HSE06 predicts that AgAl₅Cu₄ (P4/mmm) (-1.2% [110] uniaxial strain) has a mean density of states in a window of roughly ±0.2 eV centred on EF of 0.251 states/eV per atom, a ΔE vs. the undeformed cell of 0.484 meV atom⁻¹ and a uniaxial stress (tension positive) of -0.783 GPa.
PBEsol predicts that Co₃CuTa₂ (R3̄m) has a mean density of states in a window of roughly ±0.2 eV centred on EF of 1.055 states/eV per atom, a Voigt–Reuss–Hill shear modulus of 122.4 GPa, an E_VRH of 317.0 GPa, a c11 of 441.2 GPa, a c12 of 163.5 GPa and a c13 of 165.1 GPa.
HSE06 gives AgSc2CSn (P4/mmm) a mean density of states in a window of roughly ±0.2 eV centred on EF of 0.259 states/eV per atom.
PBEsol predicts that Hf4Ru3Zn (P4/mmm) (at 8 GPa) has a mean density of states in a window of roughly ±0.2 eV centred on EF of 0.263 states/eV per atom.
rev-vdW-DF2 gives Ni₂Pb₃S₅ (Cmmm) a mean density of states in a window of roughly ±0.2 eV centred on EF of 0.619 states/eV per atom.
LDA predicts that CHgMn₂ (R3̄m) has a mean density of states in a window of roughly ±0.2 eV centred on EF of 0.591 states/eV per atom, a mean magnitude of the group velocity on the Fermi surface of 2.559 10⁵ m/s, a spin polarization near the Fermi level of -40.46 % and a highest spin magnetic moment among all atomic sites of 2.147 μB.
BLYP gives Cd₃SeTe₂ (P3̄m1) a mean density of states in a window of roughly ±0.2 eV centred on EF of 0.465 states/eV per atom.
WC gives gamma''-NbNi₃ (I4/mmm) a mean density of states in a window of roughly ±0.2 eV centred on EF of 0.420 states/eV per atom and a mean magnitude of the group velocity on the Fermi surface of 4.006 10⁵ m/s.
PBEsol predicts that CMoNTi (R3m) has a mean density of states in a window of roughly ±0.2 eV centred on EF of 0.384 states/eV per atom and a mean magnitude of the group velocity on the Fermi surface of 5.389 10⁵ m/s.
PBEsol gives BW₂ (I4/mcm) (9 GPa) a mean density of states in a window of roughly ±0.2 eV centred on EF of 0.565 states/eV per atom.
MS-B86bl gives Ti5Mo4 (P-3m1) (+2.4% biaxial strain in the (10-10) plane, other dimensions held) a mean density of states in a window of roughly ±0.2 eV centred on EF of 1.165 states/eV per atom.
LDA (VWN) predicts that As₄BiLa₅ (I4/mmm) has a mean density of states in a window of roughly ±0.2 eV centred on EF of 0.093 states/eV per atom.
r2SCAN+SOC gives Ca2LiAuIn4 (Amm2) a mean density of states in a window of roughly ±0.2 eV centred on EF of 0.322 states/eV per atom.
r²SCAN gives Rh₃V₂ (Immm) a mean density of states in a window of roughly ±0.2 eV centred on EF of 0.983 states/eV per atom.
BLYP gives β′-Cu₄Ti ((001) biaxial strain, ε = +1.5%) a mean density of states in a window of roughly ±0.2 eV centred on EF of 0.511 states/eV per atom.
PBEsol predicts that SrAu4Sb2 (R-3m) has a mean density of states in a window of roughly ±0.2 eV centred on EF of 0.233 states/eV per atom.
PBEsol predicts that BaCuZn₃ (Pm3̄m) (lattice fixed to that of BaPtZn₃) has a mean density of states in a window of roughly ±0.2 eV centred on EF of 0.621 states/eV per atom, a Voigt–Reuss–Hill shear modulus of 21.44 GPa, an E_VRH of 53.66 GPa, a c11 of 98.24 GPa, a c12 of 4.83 GPa and a c44 of 11.96 GPa.
PBEsol+D3(BJ) predicts that CaLaSn₄ (F4̄3m) (remark: doubtful) has a mean density of states in a window of roughly ±0.2 eV centred on EF of 0.754 states/eV per atom.
r²SCAN gives Ni₆SiTi (P4/mmm) a mean density of states in a window of roughly ±0.2 eV centred on EF of 0.426 states/eV per atom, a Voigt–Reuss–Hill shear modulus of 107.8 GPa, an E_VRH of 278.9 GPa, a c11 of 322.8 GPa, a c12 of 170.3 GPa and a c13 of 184.1 GPa.
LDA gives Zr5Mn3 (P4/mmm) a mean density of states in a window of roughly ±0.2 eV centred on EF of 1.170 states/eV per atom.
TASK predicts that MAX-phase GaNTi₂ (+1.5% [0001] uniaxial strain) has a mean density of states in a window of roughly ±0.2 eV centred on EF of 0.373 states/eV per atom.
SCAN predicts that CSi₂Ti₂V₂ (Cm) has a mean density of states in a window of roughly ±0.2 eV centred on EF of 0.593 states/eV per atom.
rev-vdW-DF2 predicts that W2CrMn (Fm-3m) has a mean density of states in a window of roughly ±0.2 eV centred on EF of 0.869 states/eV per atom, a mean magnitude of the group velocity on the Fermi surface of 3.199 10⁵ m/s, a c12 of 214.6 GPa and a c44 of 111.9 GPa.
BLYP predicts that AlB₂N₂Sb (P3m1) has a mean density of states in a window of roughly ±0.2 eV centred on EF of 0.164 states/eV per atom.